First-principles data

| crystal | space group | method | remark | ΔHf [eV atom⁻¹] |
|---|---|---|---|---|
| calcite-type AlBO3 | - | TPSS | doubtful: it includes the strain energy of another functional's geometry | -2.78 |
| InGa2AlO6 | R3 | PBE+D3(BJ) | doubtful: it includes the strain energy of another functional's geometry | -2.05 |
| ordered InAs0.75P0.25 | P-43m | PBE | - | -0.23 |
| Tl2ClI | Amm2 | rev-vdW-DF2 | - | -0.95 |